Within r²SCAN+rVV10, Cd$_2$GeSiAs$_4$ in I$\bar{4}$ (temperature: 300, grain: 50) is found to have a lattice thermal conductivity relative to bulk for a grain size of 50 nm at 300 K (dispersion-corrected r2SCAN) of 32 %. GaAlSb2 in R3m was studied in r²SCAN+rVV10, where its lattice thermal conductivity relative to bulk for a grain size of 50 nm at 300 K (dispersion-corrected r2SCAN) equals 19 %.